Calculated properties

When an O atom (bonded to 3 In and 1 Zn; 3.57 Å from the defect) (the higher in coupling of 2 such) at an O vacancy (charge +2; the missing O was bonded to 3 In; nearest metals In at 2.0 Å, In at 2.5 Å, In at 3.4 Å, In at 3.5 Å and In at 3.7 Å) in non-crystalline In-Zn oxide of metal composition In:Zn = 2:1 is calculated with LAK on r2SCAN geometries (remark: such values missed their lab check; a learned potential made the glass), the ¹⁷O quadrupolar coupling constant C_Q is 3.36 MHz.
We ran PBEsol on r2SCAN geometries on interstitial Sn in Pd2Si in P-62m (remark: not checked against measurements; a lower, disordered structure isn't counted) and found that its heat of solution of Sn from bulk tin is 0.74 eV.